At the r2SCAN meta-GGA level, Ga5N2PSb2 (space group #160) (at p = 10 GPa) shows an electronic DOS in a window of about ±0.2 eV centered on the Fermi energy of 0.237 states/eV per atom. According to WC, CaCuPH (space group #186) has an electronic DOS in a window of about ±0.2 eV centered on the Fermi energy of 0.416 states/eV per atom. At the DFT-LDA level, Y2FeC2 (yttrium iron carbide) (space group #12) (collinear AFM, moments changing sign from one (100) plane to the next) shows an electronic DOS in a window of about ±0.2 eV centered on the Fermi energy of 0.782 states/eV per atom and a largest atomic spin magnetic moment of 0.392 Bohr magnetons. According to DFT (PBEsol), CaMn2C2 (space group Fddd) (spins alternating (010) planes) has an electronic DOS in a window of about ±0.2 eV centered on the Fermi energy of 1.103 states/eV per atom, a largest atomic spin magnetic moment of 0.000 Bohr magnetons and an energy relative to the FM-initialized state of 36.99 meV per Mn atom. According to r2SCAN meta-GGA, MoP (molybdenum phosphide) (space group #194) has an electronic DOS in a window of about ±0.2 eV centered on the Fermi energy of 0.405 states/eV per atom and a Fermi velocity averaged over the Fermi surface of 6.109 10⁵ m/s. According to DFT-LDA, YCuNiGe2 (yttrium copper nickel germanide) (space group #119) has an electronic DOS in a window of about ±0.2 eV centered on the Fermi energy of 0.387 states/eV per atom. At the PBEsol+U level, TlIrCrO6 (thallium iridium chromium oxide) (space group #149) (remark: doubtful) shows an electronic DOS in a window of about ±0.2 eV centered on the Fermi energy of 0.636 states/eV per atom, a spin polarization near E_F of -14.24 % and a largest atomic spin magnetic moment of 2.549 Bohr magnetons. At the HISS level, 1T-NbTe2 (-2.4% uniaxial strain parallel to [11-20]) shows an electronic DOS in a window of about ±0.2 eV centered on the Fermi energy of 0.482 states/eV per atom and a Fermi velocity averaged over the Fermi surface of 6.002 10⁵ m/s. At the DFT-LDA level, Mo3NbCN3 (space group #38) shows an electronic DOS in a window of about ±0.2 eV centered on the Fermi energy of 0.379 states/eV per atom. According to DFT (PBEsol), HfNb2CrC4 (hafnium niobium chromium carbide) (space group #12) has an electronic DOS in a window of about ±0.2 eV centered on the Fermi energy of 0.378 states/eV per atom, a spin polarization near E_F of 11.72 % and a largest atomic spin magnetic moment of 1.706 Bohr magnetons. According to DFT-LDA, UGeSe (space group #139) has an electronic DOS in a window of about ±0.2 eV centered on the Fermi energy of 1.818 states/eV per atom, a spin polarization near E_F of 68.90 % and a largest atomic spin magnetic moment of 1.543 Bohr magnetons. Measurements on UGeSe (I4/mmm) find an ordered moment of 0.3 μB (UGeTe type, for U). At the r2SCAN meta-GGA level, HfFeSb (space group P63mc) shows an electronic DOS in a window of about ±0.2 eV centered on the Fermi energy of 0.382 states/eV per atom, a spin polarization near E_F of -1.63 % and a largest atomic spin magnetic moment of 1.607 Bohr magnetons.